Simulation summary

Within r2SCAN, one added water molecule (whole or as two hydroxyls) in amorphous In-Ga-Zn oxide (In:Ga:Zn = 1:1:2) (at a site beside a void where it rests at charge 0 as two hydroxyls, with O bonded to Zn at 2.06 Å, Zn at 2.08 Å, In at 2.18 Å, and O bonded to Ga at 1.90 Å, Zn at 2.07 Å) (remark: a learned potential made the glass; not checked against measurements, and a related check on crystals missed; one site in one model; includes a lasting rearrangement of the glass) is found to have an energy change on splitting the molecule into two hydroxyl groups of -0.68 eV.